crystal & space group & case & theory & result & experiment \\
\hline
NbWTe4 & P-6m2 & - & rev-vdW-DF2 & heat of formation -0.24 eV per atom & - \\
indium nitride & - & biaxially strained by +3% in the (0001) plane & DFT-PBEsol & a 3.645 angstrom; cell parameter along the c axis 5.574 angstrom; mass per unit volume 6.671 g/cc; average nearest-neighbor distance 2.179 angstrom; shortest bond length from N to its first coordination sphere 2.179 angstrom; longest N–neighbour distance in the first coordination sphere 2.190 angstrom & unstrained InN (P63mc): a = 3.548, c = 5.703 Å; unstrained InN (hexagonal, P63mc): density 6.88 g/cm³ (298 K) \\
lithium orthoantimonate & #139 & biaxially strained by +1.6% in the (001) plane & DFT-PBEsol & calculated band gap E$_{g}$ 1.81 eV & - \\
NbW$_{2}$CN$_{2}$ & #156 & - & DFT-PBE & heat of formation -0.43 eV per atom & - \\